HfMoSi3C5 (space group P3m1)
functional: r2SCAN+rVV10
computed E_gap: 0.00 eV

PbGe3Te4 (space group R-3m)
functional: HSE06
computed Eg^dir: 0.773 eV

C12H30I4N2 (space group C2/m), at 6 GPa
functional: HISS+SOC
remark: doubtful
harmonic mean of the directional hole effective masses: 2.204 m_0

FePdSb (space group P4/nmm), spins parallel
functional: HSE12
computed E_gap: 0.00 eV

CoVAl (space group I4mm)
functional: MACE-MPA-0 (machine-learned potential)
ΔEf: -0.35 eV atom⁻¹

Mn2C (space group Pnnm), spins up-up-down-down
functional: HSE06
computed E_gap: 0.00 eV

VWTiHf2N5 (space group Imm2)
functional: PBEsol
ΔEf: -1.42 eV atom⁻¹

La2PdCuO6 (space group R-3), +2% biaxial strain in the (0001) plane
functional: mBEEF
density of electronic states g(E) within roughly 0.2 eV on either side of the Fermi level: 0.468 states/eV per atom
strain energy: 7.704 meV/atom
average in-plane stress (tensile positive): 5.566 GPa

Ba2IrAu (space group R3m), +1.2% biaxial strain in the (0001) plane
functional: LDA
V/N: 34.9 A^3/atom

ordered Zr0.8Ti0.2O (space group C2/m)
functional: PBEsol
ΔEf: -2.62 eV atom⁻¹

argentic fluoride (space group Immm), +4.5% biaxial strain in the (010) plane
functional: HSE06+D3(BJ)
remark: doubtful: the run may have ended in a false, metastable or unconverged electronic or spin state
density of electronic states g(E) within roughly 0.2 eV on either side of the Fermi level: 0.151 states/eV per atom
mean magnitude of the group velocity on the Fermi surface: 8.719 10⁵ m/s

TiMo3 (space group Fm-3m), +1% biaxial strain in the (111) plane
functional: MACE-MPA-0 (machine-learned potential)
strain energy: 2.580 meV/atom
average in-plane stress (tensile positive): 2.624 GPa

Rb2SiH6 (space group Fm-3m), -3% biaxial strain in the (111) plane
functional: AM05
computed E_gap: 2.07 eV

Ag2GaBSe4 (space group Ama2)
functional: SevenNet-0 (machine-learned potential)
ΔEf: -0.22 eV atom⁻¹

NdHI2 (space group R3m), on the lattice of LaHI2
functional: mTASK
net magnetic moment μ: 0.75 μB per atom

YSeCl (space group Pmmn), on the lattice of YSCl
functional: MGGAC
remark: doubtful
harmonic mean of the directional hole effective masses: 0.699 m_0